{"compound": "baddeleyite-type hafnium(IV) oxide", "system": "Ca_Hf–Sc_Hf", "method": "DFT (r2SCAN)", "metastable transition level above valence band (-2/-3) [eV]": 0.68}
{"compound": "Bi2Sr2O7", "space_group": "Imma, orthorhombic", "system": "point defect Sr_Bi, Wyckoff position 4d (0.25, 0.25, 0.75), chemical potentials set by the host's decomposition products", "method": "r²SCAN with HSE06 band edges", "remark": "further charges may be stable", "formation energy with Fermi level at valence band top (charge 0) [eV]": 4.60, "formation energy with Fermi level at valence band top (charge -1) [eV]": 6.10, "formation energy with Fermi level at valence band top (charge -3) [eV]": 9.22}
{"compound": "SrZrxHf1−xO3 (x = 0.5)", "space_group": "Pnma, orthorhombic", "system": "random solid solution", "method": "DFT (r2SCAN)", "formation energy [eV/atom]": -3.62}
{"compound": "Ga2ZnGeN4", "space_group": "I-42m, tetragonal", "system": "point defect C_N", "method": "r²SCAN with HSE06 band edges", "emission width at 300 K (electron capture at charge 0) [eV]": 0.46}